Calculated properties

At the r²SCAN and HSE06 level, rhombohedral thulium rhenium oxide (Tm$_{6}$ReO$_{12}$) (space group R-3) shows a highest polar longitudinal frequency of 710 cm-1.
According to r2SCAN meta-GGA, orthorhombic lead tetraborate (PbB$_{4}$O$_{7}$) (space group Pmn2$_{1}$) has a highest polar longitudinal frequency of 1333 cm-1.
At the r2SCAN meta-GGA level, chalcopyrite NaPN2 (space group I-42d) shows a highest polar longitudinal frequency of 1202 cm-1.
At the r2SCAN meta-GGA level, orthorhombic lithium gallium selenide (LiGaSe$_{2}$) (space group Pna2$_{1}$) shows a highest polar longitudinal frequency of 368 cm-1.